Simulation summary

compound, space group, case, method, remark, result
stannite HgCu₂GeS₄, "I-42m, tetragonal", -, r2SCAN meta-GGA, -, frequency of the highest phonon mode 386 cm^-1; frequency of the highest longitudinal optical (LO) mode at the Γ point 381 cm^-1; phonon band centre 192 cm^-1; T_D derived from the average phonon frequency 369 K; maximum phonon gap 58 cm^-1; vibrational zero-point energy 35.7 meV/atom
matlockite-type BaClF, "P4/nmm, tetragonal", at 600 K, r2SCAN meta-GGA, -, wavenumber below which modes carry 50% of the heat in a polycrystal with 100 nm grains 58 cm^-1; wavenumber below which modes carry 90% of the heat in a polycrystal with 100 nm grains 151 cm^-1
La2SnS5, Pbam, -, r2SCAN meta-GGA, "may be too low, without LO-TO splitting", frequency of the highest phonon mode 332 cm^-1
orthorhombic RhO₂H, "Pmn2₁, orthorhombic", at 300 K, r2SCAN meta-GGA, -, wavenumber below which modes carry 50% of the heat in a polycrystal with 100 nm grains 164 cm^-1; wavenumber below which modes carry 90% of the heat in a polycrystal with 100 nm grains 259 cm^-1
BeZnGe2As4, I-4, holes, HSE06 + SOC, -, "Seebeck coefficient (1e+18 cm⁻³ doping, 300 K) 422 μV/K; Seebeck coefficient (1e+19 cm⁻³ doping, 300 K) 236 μV/K; Seebeck coefficient (1e+20 cm⁻³ doping, 300 K) 96 μV/K; Seebeck coefficient (1e+21 cm⁻³ doping, 300 K) 35 μV/K"
orthorhombic CuK₂As, "Cmcm, orthorhombic", at 300 K, r2SCAN+rVV10, -, wavenumber below which modes carry 50% of the heat in a polycrystal with 100 nm grains 44 cm^-1; wavenumber below which modes carry 90% of the heat in a polycrystal with 100 nm grains 114 cm^-1
SrZn2WN4, I-42m, -, r2SCAN meta-GGA, -, maximum longitudinal piezoelectric modulus e 0.33 C m⁻²; max. longitudinal piezo coefficient d 2.9 pC/N; maximum shear piezoelectric response d_shear 7.1 pC/N; magnitude of the hydrostatic piezoelectric coefficient d_h 0.0 pC/N; maximum longitudinal piezoelectric voltage coefficient 21.5 mV m/N; (k_t²)_max 0.4 %
rhombohedral GdRbS₂, "R-3m, rhombohedral", -, r2SCAN+rVV10, -, Rb root mean square displacement (1D RMSD) at 0 K 0.050 Å; Gd root mean square displacement (1D RMSD) at 0 K 0.035 Å; S root mean square displacement (1D RMSD) at 0 K 0.052 Å
orthorhombic C₃H₁₀Mn₂N₂Se₂, "Cmc2₁, orthorhombic", -, r2SCAN+rVV10, -, mean onsite force constant of the nitrogen atoms 744 N/m; mean onsite force constant of the hydrogen atoms 237 N/m; mean onsite force constant of the manganese atoms 117 N/m; mean onsite force constant of the carbon atoms 808 N/m; mean onsite force constant of the selenium atoms 106 N/m
monoclinic POF, "P2₁, monoclinic", -, r2SCAN+rVV10 and r2SCAN, -, "largest squared electromechanical coupling factor for thickness-shear vibration 7.2 %; maximum e_31,f of a clamped film 0.22 C m⁻²; maximum harvesting FOM (e_31,f)²/(ε_0ε_r) 1.2 GPa"
SrSnP, P4/nmm, -, r2SCAN meta-GGA, -, temperature coefficient of resistivity at 300 K 0.34 % per K; electrical resistivity at 77 K 10 μΩ-cm; resistivity of a 8 nm nanowire along the most favorable of the three axes at 300 K 59 μΩ-cm; current-weighted electron mean free path at 300 K 5.8 nm; Drude scattering time τ at 300 K 6.2 fs; electronic part of the thermal conductivity at 300 K derived from the electrical resistivity via the W–F law 16 W m-1 K-1
monoclinic PdAgF₃, "P2₁/m, monoclinic", at 300 K, r2SCAN meta-GGA, -, third-order force as a percentage of the second-order force for classical thermal displacements 22; percent of heat-carrying phonon scattering due to four-phonon processes 20; coherences' conductivity κ_C as a percentage of total lattice thermal conductivity 17
Sr2ZnP2, Cmc21, -, r2SCAN+rVV10, -, formation energy per atom -1.12 eV/atom
rhombohedral AlSiP, "R3m, rhombohedral", n-type carriers, r2SCAN + SOC, -, "Seebeck coefficient (1e+18 cm⁻³ doping, 300 K) -558 μV/K; Seebeck coefficient (1e+19 cm⁻³ doping, 300 K) -361 μV/K; Seebeck coefficient (1e+20 cm⁻³ doping, 300 K) -178 μV/K; Seebeck coefficient (1e+21 cm⁻³ doping, 300 K) -46 μV/K"
Al2SbP, I-42d, -, HSE06 + SOC, -, 900 K conductivity-to-relaxation-time ratio (undoped) 0.00020 ×10¹⁸ per Ω m s
eulytite-type Bi₄Ge₃O₁₂, -, -, r2SCAN meta-GGA, -, maximum longitudinal piezoelectric modulus e 0.04 C m⁻²; max. longitudinal piezo coefficient d 0.4 pC/N; maximum shear piezoelectric response d_shear 0.8 pC/N; magnitude of the hydrostatic piezoelectric coefficient d_h 0.0 pC/N; maximum longitudinal piezoelectric voltage coefficient 3.2 mV m/N; (k_t²)_max 0.0 %